{"formula": "tetragonal Ga2AlPAs2", "sg": "I-4m2", "case": "+1.6% (001) biaxial strain", "xc": "r2SCAN", "lattice parameter along the a axis [Å]": 4.023, "cell length c [Å]": 16.54, "theoretical density [g cm⁻³]": 4.308, "average nearest-neighbour interatomic distance [Å]": 2.428, "min. As–1NN distance [Å]": 2.454, "maximum first-shell As–neighbour separation r_max [Å]": 2.460}
{"formula": "trigonal BeZn2S3", "sg": "P3m1", "xc": "SevenNet-l3i5 (machine-learned potential)", "isotropic shear modulus μ (Hill approximation) [GPa]": 34.84, "E_Hill [GPa]": 90.93, "elastic stiffness c11 [GPa]": 129.8, "elastic stiffness c12 [GPa]": 54.38, "elastic stiffness c13 [GPa]": 44.85, "elastic stiffness c33 [GPa]": 151.9}
{"formula": "AgAuAl2O4", "sg": "P-6m2", "case": "+1% uniaxial strain along [0001]", "xc": "PBEsol", "lowest optical phonon frequency at Γ (imaginary shown as negative) [cm^-1]": 59.77, "Tr(κL)/3 at room temperature [W/mK]": 34.22, "lattice thermal conductivity κ⊥ (normal to c) at room temperature [W/mK]": 39.72, "c-axis κ_lat at room temperature [W/mK]": 23.21, "mean phonon thermal conductivity κph at room temperature, excluding phonon-isotope scattering [W/mK]": 34.45}
{"formula": "Te", "sg": "P3121", "case": "+1% uniaxial strain along [0001], other dimensions held", "xc": "PBEsol+D3(BJ)", "remark": "doubtful: it relaxed to a cell whose proportions differ from the given one's by over 8%", "lowest optical phonon frequency at Γ (imaginary shown as negative) [cm^-1]": 77.72}
{"formula": "tetragonal LiYS2", "sg": "P4/mmm", "xc": "TPSS", "volume [Å³ per atom]": 20.1}
{"formula": "tetragonal La4ZnIn", "sg": "P4/mmm", "xc": "MS0", "calculated energy band gap [eV]": 0.00}
{"formula": "orthorhombic MgZnO2", "sg": "Cmmm", "case": "ε_biax = +1% in the (001) plane, all other strains zero", "xc": "r2SCAN", "average nearest-neighbour interatomic distance [Å]": 1.959, "min. O–1NN distance [Å]": 1.948, "maximum first-shell O–neighbour separation r_max [Å]": 2.020}
{"formula": "orthorhombic GeSiO4", "sg": "Cmmm", "case": "+1.6% (010) biaxial strain", "xc": "MACE-MPA-0 (machine-learned potential)", "elastic strain energy [meV atom⁻¹]": 9.958, "direction-averaged in-plane stress σip (positive for tension) [GPa]": 10.85}